Computed values

InBi3S6 (space group R3m) was studied in r2SCAN+rVV10 and r2SCAN (remark: signs depend on the cell's orientation), where its piezoelectric constant e15 equals -0.54 C m⁻², its piezoelectric constant e22 equals 1.57 C m⁻², its piezoelectric constant e31 equals -0.17 C m⁻² and its piezoelectric constant e33 equals -0.09 C m⁻².

Fe2BaS3 (space group Pm) was studied in r2SCAN and PBEsol+U (remark: signs depend on the cell's orientation), where its piezoelectric constant e11 equals 0.08 C m⁻², its piezoelectric constant e12 equals 0.01 C m⁻², its piezoelectric constant e13 equals -0.05 C m⁻², its piezoelectric constant e15 equals -0.01 C m⁻², its piezoelectric constant e24 equals -0.06 C m⁻² and its piezoelectric constant e26 equals 0.07 C m⁻².

Within r2SCAN and HSE06, Y13Gd3O24 (space group C2) (remark: signs depend on the cell's orientation) is found to have a piezoelectric constant e14 of 0.00 C m⁻², a piezoelectric constant e16 of -0.01 C m⁻², a piezoelectric constant e21 of -0.02 C m⁻², a piezoelectric constant e22 of -0.02 C m⁻², a piezoelectric constant e23 of -0.01 C m⁻² and a piezoelectric constant e25 of 0.00 C m⁻².

Within r2SCAN, TiNb(PO4)3 (niobium titanium phosphate) (space group R3c) (remark: signs depend on the cell's orientation) is found to have a piezoelectric constant e15 of 0.03 C m⁻², a piezoelectric constant e22 of 0.04 C m⁻², a piezoelectric constant e31 of -0.08 C m⁻² and a piezoelectric constant e33 of -0.11 C m⁻².

Within r2SCAN+rVV10 and r2SCAN, GaBiTe (space group Cm) (remark: signs depend on the cell's orientation) is found to have a piezoelectric constant e31 of 0.08 C m⁻², a piezoelectric constant e32 of 0.09 C m⁻², a piezoelectric constant e33 of 0.06 C m⁻² and a piezoelectric constant e35 of 0.13 C m⁻².

Within r2SCAN+rVV10 and r2SCAN, ZnIn2SeS3 (space group P1) (remark: signs depend on the cell's orientation) is found to have a piezoelectric constant e31 of -0.02 C m⁻², a piezoelectric constant e32 of 0.06 C m⁻², a piezoelectric constant e33 of 0.02 C m⁻², a piezoelectric constant e34 of -0.02 C m⁻², a piezoelectric constant e35 of -0.02 C m⁻² and a piezoelectric constant e36 of 0.32 C m⁻².

Within r2SCAN and HSE06, Gd11Y5O24 (space group C2) (remark: signs depend on the cell's orientation) is found to have a piezoelectric constant e34 of 0.01 C m⁻² and a piezoelectric constant e36 of 0.00 C m⁻².

Within r2SCAN, Ca2LaNbO6 (space group R3) (remark: signs depend on the cell's orientation) is found to have a piezoelectric constant e11 of -0.21 C m⁻², a piezoelectric constant e14 of 0.24 C m⁻², a piezoelectric constant e15 of 0.93 C m⁻², a piezoelectric constant e22 of 0.19 C m⁻², a piezoelectric constant e31 of 0.17 C m⁻² and a piezoelectric constant e33 of 0.95 C m⁻².